At the r2SCAN level, F trapped at a vacancy of V in VSi2 in P6222 (F next to 3 Si) shows a shortest fluorine-silicon distance of 1.77 Å and a F offset from the closest perfect-lattice V position (a vacancy) of 1.09 Å.